Computed values

Si0.5Ge0.5(100)-(2×1), with one H on each dimer atom, recoil ejection of Ge from the surface, kick along the outward normal to the Ge atom, which has 3 Ge-Ge and 1 Ge-Si bonds to the surface and lies 2.66 Å below the highest atom, 1.22 nm² cell at 0 K, one trajectory after a recoil of 11.21 eV by r2SCAN molecular dynamics → normal kinetic energy of the Ge atom at 9.7 fs 9.95 eV, normal kinetic energy of the Ge atom at 20.75 fs 7.75 eV, normal kinetic energy of the Ge atom at 32.67 fs 6.48 eV, normal kinetic energy of the Ge atom at 43.49 fs 5.85 eV, normal kinetic energy of the Ge atom at 56.69 fs 5.22 eV, normal kinetic energy of the Ge atom at 72.09 fs 4.37 eV